DFT results

When RhCo (P-6m2, no. 187) is calculated with r2SCAN, the Fermi-level density of states is 0.713 states/eV per atom, the average Fermi velocity is 4.905 10⁵ m/s, the near-E<sub>F</sub> spin polarization is -50.53 % and the largest local spin magnetic moment μ<sub>spin</sub> is 2.179 μ_B.
We ran LDA on Ti<sub>3</sub>Mo<sub>5</sub> (C2/m, no. 12) (on the lattice of W3Mo5) and found that its DOS within ~0.2 eV of E<sub>F</sub> is 1.097 states/eV per atom.
When CdZnO2 (P4/mmm) is calculated with rev-vdW-DF2, the DOS within ~0.2 eV of E<sub>F</sub> is 0.085 states/eV per atom.
We ran PBEsol on Mg<sub>4</sub>CdZnO<sub>6</sub> (P-3m1, no. 164) (+2% uniaxial strain along [11-20], other dimensions held) and found that its hole eff. mass (directional harmonic avg.) is 1.240 mₑ, its E<sub>strain</sub> is 3.215 meV/atom and its stress along the uniaxial loading direction (positive for tension) is 5.399 GPa.
We ran rev-vdW-DF2 on Bi4SeTe5 (Cm) and found that its average distance from the Bi site to its 5 nearest neighbors is 3.108 Å.
We ran PBEsol on hexagonal Gd<sub>2</sub>O<sub>3</sub> (remark: doubtful) and found that its conduction-band effective mass is 3.14 mₑ.
When LaAlTa2O8 (C2) (+1% biaxial strain in the (100) plane) is calculated with HSE06, the computed direct gap E<sub>g</sub>,dir is 5.034 eV.
We ran PBE+D3(BJ) on BiSbSe<sub>3</sub> (Cm, no. 8) and found that its min. Se–1NN distance is 2.657 Å and its longest Se bond length in the first coordination shell is 3.133 Å.